Within r2SCAN, PdRb2O2 (Cmc2_1) is found to have a directional harmonic mean hole mass ⟨1/m_h*⟩⁻¹ of 2.240 m₀. AlTlHgSeTe3 (P1) was studied in PBEsol, where its calculated band gap equals 0.22 eV. Within r2SCAN, InPd3Pt4 (I4/mmm) (same cell size and shape as Pt4Pd3Al) is found to have a lowest q = 0 optical phonon frequency ν_opt (minus sign if imaginary) of 82.52 cm⁻¹. Within r2SCAN, RbK3Na2As2 (P3m1) (remark: without LO-TO splitting) is found to have a highest Γ-point phonon frequency of 161 cm⁻¹. Al3Cu4Ag (P3m1) was studied in HSE06, where its calculated band gap equals 0.00 eV. CuAl2-type Ta2Ni (I4/mcm) was studied in rVV10, where its ΔH_f equals -0.23 eV atom⁻¹. Within PBEsol, AlInMgO4 (Imma) is found to have a directional harmonic mean hole mass ⟨1/m_h*⟩⁻¹ of 1.417 m₀, a VRH shear modulus G of 75.67 GPa, an isotropic Young's modulus in the Voigt–Reuss–Hill (VRH) scheme of 195.9 GPa, a ν_VRH of 0.294 and a polycrystalline longitudinal sound velocity of 7.290 km s⁻¹. Al2Ti3 (R-3m) was studied in PBEsol+SOC, where its near-Fermi-level density of states (DOS, window half-width ≈ 0.2 eV) equals 0.852 states/eV per atom, its maximum local spin moment equals 0.496 μB and its maximum absolute local orbital moment equals 0.011 μB. AlGaMgO4 (R3m) was studied in r2SCAN+rVV10, where its calculated minimum direct band gap equals 3.806 eV. Within SevenNet-l3i5 (machine-learned potential), PdTe2 (P-3m1) (+1% [11-20] uniaxial strain) (remark: without LO-TO splitting) is found to have a highest Γ-point phonon frequency of 157 cm⁻¹. Within TM, GeSi5C5Sn (P3m1) (+0.8% biaxial strain parallel to (0001)) is found to have a mean atomic volume of 12.6 Å³ per atom. Within rVV10, TiTaW2 (F-43m) is found to have a near-Fermi-level density of states (DOS, window half-width ≈ 0.2 eV) of 1.171 states/eV per atom and an average Fermi velocity of 5.076 10⁵ m/s. Within PBEsol+U, Zn4SSe2Te (Pmm2) is found to have a mean atomic volume of 22.0 Å³ per atom. TaW3 (R-3m) was studied in LDA, where its near-Fermi-level density of states (DOS, window half-width ≈ 0.4 eV) equals 0.407 states/eV per atom. Ru2LaGeP (I4mm) (+1% biaxial strain parallel to (001)) was studied in HSE06, where its mean atomic volume equals 17.8 Å³ per atom. Within EAM (force field), Al2Cu3PdZr2 (P3m1) is found to have a compression modulus of 104 GPa.